DFT results

Compound, Space group, Case, Method, Result, experimental value
Ag2 Cs1 K1 Te2, P3̄m1, -, "PBEsol, with HSE06's band energies", "acoustic-phonon contribution to the hole resistivity, to the nearest 5% 0.00 %; momentum scattering time of holes 30 fs; hole mobility μh along the tetragonal, trigonal or hexagonal c axis 24 cm² V⁻¹ s⁻¹; mobility of holes along the most favourable axis, computed using full matrix elements 340 cm² V⁻¹ s⁻¹; abs(S) at nh = 10¹⁸ cm⁻³ (same model) 350 μV K⁻¹; HSE06 valence-band density-of-states mass 0.36 mₑ", -
Ni3 P4 Sc2, P4̄m2, -, r²SCAN, ΔEf -1.0 eV per atom, -
Cd1 Mg1 Se2, Pna2₁, -, r²SCAN, high-frequency dielectric constant ε∞ (r2SCAN) 5.11, -
H1 P2, C2/m, window: 120 400, optB88-vdW, position of the strongest Raman peak between 120 and 400 cm⁻¹ 398 cm^-1; frequency of the highest optical mode at q = 0 neglecting LO–TO splitting 2243 cm^-1, -
orthorhombic La₂TiO₅, -, (210) surface plane, r²SCAN+U+rVV10, γ_surf 0.8 J m-2, -
spinel CuTi₂S₄, -, -, r²SCAN, bulk modulus K 99 GPa, -
tetradymite-type Bi₂Te₂Se, R3̄m, -, r²SCAN, rigidity modulus 13 GPa; Young's modulus 32 GPa, -
Hf1 O5 Sc2, Cmcm, -, HSE, theoretical E_gap 6.6 eV, -
La3ZnO, Pm-3m, (100) surface, r²SCAN+rVV10, γ_surf 1.0 J m-2, -
ν-dysprosium borate, -, -, r²SCAN, density 6.66 g/cm³; energy relative to competing phases 23 meV atom⁻¹, "density = 7.113 g/cm³ (χ-DyBO3 (triclinic), polymorph made under high pressure)"
Hg1 Mg1 P4 Si2, I4̄, "temperature: 300, mass of: Hg, mass: 68.2", "Boltzmann equation in r²SCAN, with Hg's mass set to 68.2", "share of κ_lat due to interband phonon tunnelling at room temperature (r2SCAN, Boltzmann equation, mass substitution on one element) 1.36 %; r2SCAN BTE 4ph share of heat-carrying phonon scattering at room temperature with mass substitution on one element 14.3 %; mean free path above which phonons carry half of the heat at room temperature (Boltzmann transport equation, r²SCAN, altered mass for one element) 173.4 nm; r2SCAN phonon thermal conductivity in the a direction at room temperature from Boltzmann transport theory with one element's mass artificially altered 9.51 W/(m·K); b-direction κph at room temperature from the Peierls–Boltzmann equation at the r²SCAN level, with one element assigned a different atomic mass 9.51 W/(m·K); phonon thermal conductivity in the c direction at room temperature from the BTE with r2SCAN force constants and one element assigned a different mass 9.25 W/(m·K)", -
Ba2SrMoO6, P21/c, -, r²SCAN, rigidity modulus 37 GPa; Young's modulus 101 GPa, -